Computed values

Lu2ScAlO6 (space group I4/m), at 8 GPa
functional: mBJ
remark: doubtful
hole effective mass (harmonic mean over directions): 1.553 m_0

Ga4Al4N7P (space group Cm), -2.4% biaxial strain in the (010) plane
functional: PBEsol
hole effective mass (harmonic mean over directions): 0.425 m_0
strain energy: 14.80 meV per atom
average in-plane stress (tensile positive): -8.329 GPa